First-principles data

1. amorphous InGaZnO4 quenched at 270 K/ps, Zn atom (bonded to 4 O; 2.97 Å from the defect) at an O vacancy holding one H (charge -1; as H on metal; the missing O was bonded to 1 In and 2 Ga; nearest metals Ga at 1.7 Å, Ga at 1.8 Å, In at 2.5 Å, Ga at 3.4 Å and Zn at 3.4 Å): HSE06 on r²SCAN geometries (remark: such values missed their lab check; a learned potential made the glass; metals trap two of the electrons, and in HSE06 such forms are almost never as stable as charge +1; includes a lasting rearrangement of the glass) C_Q(⁶⁷Zn) 25.3 MHz
2. step Si3H8* + F* → SiH3SiH2SiH2* + HF* on NbSi2(10-12) with Si termination: rev-vdW-DF2 (remark: this method missed its lab check; a lower path, on which other bonds change too, may exist; only an estimate, as no saddle converged) activation energy relative to the separately adsorbed reactants 1.67 eV
3. polar orthorhombic (Pca21) ZrO2 with Al on 12.5% of the cation sites and F on 6.25% of the anion sites, stress-free, one quasi-random Zr28Al4O60F4 cell, lowest unconstrained path found for polarization reversal in 32 formula units: r²SCAN (remark: not checked against measurements; the polar phase is strongly distorted; a more distorted form of the stress-free polar phase is lower) barrier height for polarization switching 29.2 meV per formula unit
4. [B(C3H2O4)(OH)2]⁻(aq), tetrahedral, singlet, ligand bound by 2 carboxyl O; ligand, in any protonation state: malonate: ωB97M-V/SMD//B3LYP-D4 with no outer waters orbital energy of the HOMO -10.155 eV, LUMO energy (may be a diffuse state) 0.773 eV, continuum solvation energy -254.2 kJ mol⁻¹, electric dipole moment μ (centre-of-mass origin) 1.88 D
5. bare Al(111), C atom (in CO; bonded to O, and to Al of the surface) of the adsorbed product of the step Ru(dmbd)(CO)3 → Ru(dmbd)(CO)2* + CO* (dmbd = 2,3-dimethylbutadiene), coverage 0.91 per nm²: RPBE ΔSCF on r²SCAN+rVV10 geometries (remark: not checked against measurements; the product may have lower forms) C 1s XPS chemical shift vs. C bonded to O and Ru in the free Ru(dmbd)(CO)3 molecule, corrected by adding the bare surface's work function -3.21 eV
6. amorphous HfO2 surface bearing 6.7 OH groups per nm², reaction [C4H4N]* + Hf(NMe2)4 → NMe2* + [C4H4N]Hf(NMe2)3 (Hf(NMe2)4 = tetrakis(dimethylamido)hafnium) at a full inhibitor layer of pyrrole (bound by pyrrole + OH* → C4H4N* + H2O; 3.3 per nm²), less one molecule per cell,, 1.19 nm² periodic slab, gas held at 10 Pa: transition-state theory on optB88-vdW//r²SCAN+rVV10 (remark: not checked against measurements; from a constrained structure, not a true saddle; one patch of a glass that a learned potential made; the products lie above the transition state; with estimated vibrations) base-10 logarithm of the per-site net rate in s⁻¹ at 150 °C, assuming no competing reactions -2.7, base-10 logarithm of the per-site net rate in s⁻¹ at 250 °C, assuming no competing reactions -3.1, base-10 logarithm of the per-site net rate in s⁻¹ at 350 °C, assuming no competing reactions -3.9
7. HfZrO4 in Cmmm, interstitial As: r²SCAN (remark: the spin is unsure; a lower state may be missing) number of singly occupied orbitals in the +5 charge state 0.0, number of singly occupied orbitals in the -1 charge state 0.0, number of singly occupied orbitals in the -3 charge state 0.0, number of singly occupied orbitals in the -4 charge state 1, number of singly occupied orbitals in the -5 charge state 0.0, μ_As in the PAW sphere at defect charge state q = -4 -0.02 Bohr magnetons
8. amorphous indium gallium zinc oxide with an atomic ratio of In:Ga:Zn = 1:1:4, Ga atom (neighbours O at 1.85, 1.86 and 1.88 Å; H at 1.60 Å; nearest metal In at 2.97 Å; 1.6 Å from the defect) at an O vacancy holding one H (charge -1; as H on metal; the missing O was bonded to 1 In, 1 Ga and 1 Zn; nearest metals Ga at 2.0 Å, In at 2.1 Å, Zn at 2.4 Å, In at 3.2 Å and Zn at 3.5 Å): r²SCAN ΔSCF (remark: not checked against measurements; a learned potential made the glass; it may ionize in a larger cell; metals trap two of the electrons, and in HSE06 such forms are almost never as stable as charge +1; without the cell's charged background, about 0.2 eV higher per unit of positive charge) ΔBE(Ga 2p) relative to the Ga mean in the defect-free film -0.24 eV
9. transition state 3 for aqueous-phase rupture of the Si–N bond by H₂O with NH3 assistance in a Si(NHSiH3)2(OH)-NHSiH3 cluster representing silicon nitride, 3 further explicit waters, etchant at 1 mol/L, associative path; at this point: H transfer: B3LYP-D4/C-PCM Si(central)–N(leaving) bond length 1.836 Å, abs(ν_imag) 1019 cm⁻¹
10. Ba-site-substituted BaZrO3 in the perovskite structure (1 Ca per 8 f.u.), stress-free, space group Pm, pseudocubic axes a ≤ b ≤ c: r²SCAN+rVV10 (remark: not checked against measurements; includes local shifts around the defects) average a-axis polar displacement of zirconium atoms 0.000 Å, average b-axis polar displacement of zirconium atoms 0.039 Å, average Zr polar off-centering along c 0.020 Å
11. one Bi atom on a free-standing octahedral (1T) PtSe2 monolayer missing one Se atom from the upper face and a nearest Se atom from the lower face, where the adatom comes to rest: r²SCAN+rVV10 electrons lost by Bi according to Bader charge analysis 0.69 e, local magnetic moment on the Bi atom from Hirshfeld partitioning 0.18 Bohr magnetons, total spin moment of the cell 1 Bohr magnetons, r_min(Bi–Pt) 2.69 Å
12. isolated neutral H–Cs diatomic system, lowest electronic state found, unrestricted calculation: scalar-relativistic CCSD(T) (remark: less sure, as one determinant describes the pair poorly; unlike r2SCAN's) number of spin-up minus spin-down electrons with the atoms 0.3 Å apart 0.00
13. wurtzite GaN in P63mc, Cu on Ga's site, charge 0, spin 1, about Cs symmetry, nucleus: N with 3 Ga at 1.95 to 1.96 Å and 1 Cu at 1.99 Å, 1.99 Å from the atom with the most spin, mean of 2 alike: r²SCAN on HSE06 geometries (remark: in a test radical the isotropic part was over 25% off the all-electron value) isotropic hyperfine parameter A_iso of ¹⁴N 18.7 MHz, ¹⁴N dipolar HFCC A_dip (A∥ = A_iso + 2A_dip) 6.88 MHz
14. Co in P63/mmc, interstitial F at the prismatic ⟨a⟩ edge dislocation, 1/3⟨11-20⟩(1-100) slip system, line direction ξ = [0001], 1 defect per 8.2 Å of line length: RPBE dNN(F) at the dislocation core 2.11 Å, Hirshfeld μ(F), core site 0.11 Bohr magnetons, separation between the most favourable binding site and the centre of the dislocation core 1.3 Å, percentage excess in Voronoi volume at its preferred site in the pristine core 5.4 %
15. amorphous Ga-Zn oxide (Ga:Zn = 2:1), H atom (neighbours Ga at 1.62 Å (which has 3 O), Ga at 1.75 Å (4 O); nearest O at 2.53 and 2.58 Å) at an O vacancy holding one H (charge 0; as H on metal; the missing O was bonded to 2 Ga and 1 Zn; nearest metals Ga at 1.6 Å, Ga at 1.8 Å, Zn at 2.1 Å, Ga at 3.2 Å and Ga at 3.3 Å): LAK on r²SCAN geometries (remark: not checked against measurements; a learned potential made the glass; this form is never the stable one in HSE06) isotropic ¹H HFCC 1.1 MHz, ¹H A-tensor principal value (smallest by absolute value) 0.2 MHz, principal value of A(¹H) with the second-largest magnitude 0.6 MHz, ¹H hyperfine interaction along the principal axis of strongest coupling 2.6 MHz
16. hydroxylated α-cristobalite SiO2(101) (single silanols, 4.9 OH/nm²), band of the bend of OH bonded to Si (mixed with the Si-O stretch of OH bonded to Si; the higher in wavenumber of 2 such; 4 modes per cell) at the reacting site after the step Hf-O-H* + HfCl4 → Hf-O-HfCl3* + HCl (earlier: HfCl4 binds at O-H and loses Cl as HCl, then H2O replaces the grafted group's Cl with OH, releasing HCl (three times)), simulation cell of 1.6 nm²: rev-vdW-DF2 (remark: such values missed their lab check in r2SCAN+rVV10; the product may have lower forms) intensity-weighted centroid of the harmonic frequencies 902 cm⁻¹
17. isolated neutral Al–S diatomic system, most stable electronic state found, E = 0 for the dissociated atoms: scalar-relativistic MP2 (remark: not checked against measurements) two-body interaction energy at 1.5 Å separation 2.710 eV, two-body interaction energy at 1.6 Å separation -0.438 eV, two-body interaction energy at 1.8 Å separation -3.529 eV
18. C vacancy near the interface of SiO2 on 4H-SiC(11-20), at a depth of 3.8 Å in the 4H-SiC from interface 2, site bound to 4 Si: HSE (remark: one site in one model; a metastable level; a nearby site is lower; a lower state of another sort isn't counted; includes a wider rearrangement of the stack; this method missed its lab check) ε(+1/0) − E_VBM, 4H-SiC 0.93 eV, ε(+1/0) relative to the conduction band minimum of 4H-SiC, measured downward 2.20 eV, +1/0 CTL referenced to the VBM of amorphous SiO2 3.05 eV, EC − Et (+1/0, a-SiO2) 4.42 eV
19. Si(100)(2×1)-F, one F atop each dimer atom, etch step (*Ge)2SiF2 + HF(g) → (*Ge)SiF3 + *GeH (HF breaking the Si-Ge back bond; once the site has reacted with 1 F2; Ge in place of three of the site's Si neighbours), cell area 1.18 nm²: rev-vdW-DF2//r²SCAN+rVV10 (remark: not checked against measurements) adsorption energy E_ads prior to reaction, with negative values for exothermic adsorption -0.27 eV, reaction energy with the separated reactants as the zero of energy -0.94 eV
20. [1-10] asymmetric tilt boundary Σ9(11 11 -1)/(-1-11) of fcc Cu: r²SCAN (remark: this method missed its lab check) grain boundary energy (γgb) 0.877 J/m2, excess volume per area, ΔV/A 0.27 Å
21. the gas-phase dissociative ionization e⁻ + AlH2(tBu) → AlH(tBu) + H⁺ + 2 e⁻: CCSD(T)//ωB97X-D3(BJ) (remark: not checked against measurements) reaction threshold energy from thermochemistry at 0 K 17.17 eV
22. Al-site Ni at the symmetric tilt grain boundary with (101) boundary plane and [010] tilt axis in θ-CuAl2, solute at the most compressed Al site of the GB, 1 atom per 0.92 nm²: r²SCAN (remark: not checked against measurements; a lower structure of the clean boundary exists) solute binding energy relative to a substitutional site in bulk CuAl2, negative if bound -0.85 eV
23. trigonal YOF, H interstitial: DD-RSH-CAM (remark: a lower state may be missing; the host's gap may be too wide; this method missed its lab check) (+/−) charge transition level above the VBM 5.28 eV, (+/−) charge transition level below the CBM 3.25 eV
24. bare W(110), reaction HfI4 → HfI3* + I* at a full inhibitor layer of 3-hexyne (bound by hexyne → C6H9* + ½ H2; 3.4 per nm²), less one molecule per cell,, 1.48 nm² cell: r²SCAN+rVV10 (remark: an unconfirmed saddle) r‡(Hf–I) for the reacting atoms 4.28 Å, r‡(Hf–W) for the reacting atoms 3.85 Å, r‡(I–W) for the reacting atoms 2.89 Å